formula, symmetry, system, theory, net p spin on the atom (in its PAW sphere) [electrons]
alpha-Al2O3, R-3c, "La on Al's site next to a vacancy of O, charge -1, spin 1/2, about C1 symmetry, nucleus: O with 4 Al at 1.86 to 2.06 Å, 2.9 Å from the atom with the most spin", HSE06, 0.011